Calculated properties

Task: estimate the r2SCAN+rVV10 result for the reaction HexSH → C6H13S* + H* (by S-H scission, opening one of the surface's Si-N bonds; HexSH = hexanethiol) on a-Si₃N₄ surface bearing 4.3 NH₂ groups and 4.3 NH groups per nm² (1.16 nm² cell) (remark: its edge-sharing tetrahedra may be unusually reactive; one patch of a glass that a learned potential made; the slab has a lower form).
Answer: d_H-N (new bond, product state) 1.01 Å and d_S-Si (new bond, product state) 2.19 Å

Task: estimate the r2SCAN+rVV10 result for the reaction IMe → C5H7N2* + H* (by C-H scission, with the H going to the surface's N; IMe = 1,3-dimethylimidazol-2-ylidene) on clean (100) surface of TiN (1.16 nm² cell).
Answer: d_H-N (new bond, product state) 1.03 Å